First-principles data

PET-OMat-S (machine-learned potential) gives ZrNbBi (Fmmm, No. 69) a bulk modulus K of 100 GPa.
r2SCAN gives Ga2GeS (I-42d, No. 122) a bulk modulus K of 67 GPa.
r2SCAN predicts that CoNi3B4 (Pm, No. 6) has a bulk modulus K of 287 GPa.
PET-OMAD-S (machine-learned potential) predicts that CdBe2Se3 (Cc, No. 9) has a bulk modulus K of 65 GPa.